r2SCAN gives the (001) surface plane of cubic MoSi (space group P2_13) (4.9 Å thick film) a workfunction of 4.7 eV.